Q: What does r²SCAN give for Zr13Re2 in I4/m?
A: The incompressibility is 97 GPa.

Task: estimate the r²SCAN result for the Ac-Cd-Ga compound AcCdGa3 in I-4m2, No. 119.
Answer: D_calc 8.06 g/cm3, E_hull (compound itself excluded from the hull) 23 meV/atom, cohesion energy 3.13 eV per atom and density of states at the Fermi energy 0.19 per eV per atom

Q: What does r²SCAN give for trivanadium heptoxide in I4/mmm, No. 139?
A: The volume is 12 A^3/atom.

Task: estimate the r²SCAN result for KPrCdZnS4 in P3m1, No. 156 (remark: 4f moments left out).
Answer: net magnetization 0.0 μB per atom

Task: estimate the PBEsol result for Nd3Sc2Ge3 in P63/mcm.
Answer: D_calc 6.44 g/cm3, E_hull (compound itself excluded from the hull) 37 meV/atom and density of states at the Fermi energy 1.25 per eV per atom

Q: What does r²SCAN give for Sr2PaP3 in C2/c?
A: The high-frequency dielectric constant ε_∞ is 10.50.

Task: estimate the r2SCAN+rVV10 result for Mg2In4Se3S5 in Cm, No. 8.
Answer: shear modulus G 26 GPa and Young's modulus (Y) 70 GPa

Task: estimate the r2SCAN+rVV10 result for Mg3GeTe in P3m1.
Answer: net magnetization 0.0 μB per atom